Calculated properties

gaseous GaH(NMe2), name: (dimethylamido)hydridogallium
functional: G0W0@ωB97X-D3(BJ)//ωB97X-D3(BJ)
remark: not checked against measurements
EB of occupied level 13 (numbered from the HOMO, degenerate levels grouped): 22.9 eV
EB of occupied level 14 (numbered from the HOMO, degenerate levels grouped): 25.9 eV
EB of occupied level 15 (numbered from the HOMO, degenerate levels grouped): 27.5 eV

gaseous CoH(iPr-amd), name: (N,N'-diisopropylacetamidinato)hydridocobalt
functional: G0W0@ωB97X-D3(BJ)//ωB97X-D3(BJ)
remark: not checked against measurements
EB of occupied level 13 (numbered from the HOMO, degenerate levels grouped): 12.0 eV
EB of occupied level 14 (numbered from the HOMO, degenerate levels grouped): 12.1 eV
EB of occupied level 15 (numbered from the HOMO, degenerate levels grouped): 12.4 eV
EB of occupied level 16 (numbered from the HOMO, degenerate levels grouped): 12.5 eV
EB of occupied level 17 (numbered from the HOMO, degenerate levels grouped): 12.5 eV
EB of occupied level 18 (numbered from the HOMO, degenerate levels grouped): 12.7 eV

gaseous Nb(NtBu)(NEt2), name: (tert-butylimido)(diethylamido)niobium
functional: G0W0@ωB97X-D3(BJ)//ωB97X-D3(BJ)
remark: not checked against measurements; a ground state's spin is unsure
EB of occupied level 13 (numbered from the HOMO, degenerate levels grouped): 13.6 eV
EB of occupied level 14 (numbered from the HOMO, degenerate levels grouped): 14.3 eV
EB of occupied level 15 (numbered from the HOMO, degenerate levels grouped): 14.8 eV
EB of occupied level 16 (numbered from the HOMO, degenerate levels grouped): 14.8 eV
EB of occupied level 17 (numbered from the HOMO, degenerate levels grouped): 15.5 eV
EB of occupied level 18 (numbered from the HOMO, degenerate levels grouped): 15.9 eV

gaseous AsCl2(NHMe), name: dichloro(methylamino)arsine
functional: G0W0@ωB97X-D3(BJ)//ωB97X-D3(BJ)
remark: not checked against measurements
EB of occupied level 13 (numbered from the HOMO, degenerate levels grouped): 22.6 eV
EB of occupied level 14 (numbered from the HOMO, degenerate levels grouped): 24.7 eV
EB of occupied level 15 (numbered from the HOMO, degenerate levels grouped): 25.7 eV
EB of occupied level 16 (numbered from the HOMO, degenerate levels grouped): 28.3 eV